We ran PBE on an oxygen atom occupying a nitrogen lattice site (O_N) (next to 3 Hf and 3 Zr) in Hf1 N3 Zr2 (P3̄m1) (1-in-12 replacement) and found that its density of states within about 0.4 eV of the Fermi energy is 0.324 states/eV per atom.
We ran PBEsol on Mn3 Si1 (Fm3̄m) (remark: doubtful) and found that its magnetization M is 0.3 μB per atom.